With WC, we obtain for tetragonal WSi2 (I4/mmm) (-3.6% biaxial strain in the (001) plane) (remark: doubtful: differences from other cells or methods may come from unequal k-meshes, smearings or other settings) a lowest optical phonon at the zone centre (negative if imaginary) of 299.3 cm⁻¹.